Simulation summary

Task: estimate the r²SCAN result for Pd3Ca2(131) (Cmce).
Answer: work function φ 3.28 eV

Task: estimate the r²SCAN result for the (321) surface of USb (Pm-3m).
Answer: specific surface energy 0.70 J/m²

Task: estimate the HSE06+D3 result for ordered CdSe0.75S0.25 (Pmn21).
Answer: theoretical E_g 1.78 eV

Task: estimate the the study of adsorption in BEEF-vdW (on RPBE's structures) result for Ti5Si4(110) (P41212).
Answer: Bayesian error estimate σ for the adsorption energy of oxygen (BEEF-vdW) 0.31 eV

Task: estimate the HSE06 result for ZnNi3 (Pm-3m).
Answer: theoretical E_g 0.00 eV

Q: What does r²SCAN give for ordered Hf0.5Zr0.5C (R-3m)?
A: The surface energy γ of the lowest-energy face in its most stable termination is 1.79 J/m² and the Φ (lowest-energy face, lowest-energy termination) is 4.07 eV.

Q: What does r²SCAN give for Pd6CuSb (Fm-3m)?
A: The modulus of rigidity is 36 GPa and the Young's modulus is 102 GPa.

Q: What does HSE06 give for SrCaYBiO6 (P-1)?
A: The theoretical smallest valence-to-conduction band separation at the same k-point is 3.97 eV.